Simulation summary

Task: estimate the PBEsol ΔSCF on r2SCAN geometries result for an Ag dopant on a Zn site neighboring a missing S atom in zincblende ZnS (charge -1, atom: Ag with 3 Zn at 2.66 Å and 3 S at 2.75 Å, part of the defect) (remark: such values missed their lab check, which had only other elements).
Answer: Ag 3d core-level binding energy shift relative to substitutional Ag on the Zn site in charge state -1 1.12 eV